{"formula": "α-cristobalite SiO2(101) with 4.9 single silanols per nm²", "case": "etch step (*CH2)Si(CH3)3 + HF(g) + H2O(g) → *CH3 + H2O(g) + SiF(CH3)3(g) (HF breaking the last Si-C back bond, with H2O as the proton's relay), 1.63 nm² cell", "xc": "rev-vdW-DF2//r2SCAN+rVV10", "remark": "r2SCAN+rVV10 missed its lab check on barriers", "activation barrier (from the adsorbed state) [eV]": 1.51, "transition-state energy (relative to the separated reactants) [eV]": 0.14, "reverse barrier (from the adsorbed products) [eV]": 2.13, "overall barrier (largest rise from any state to a later one, desorption included) [eV]": 1.51}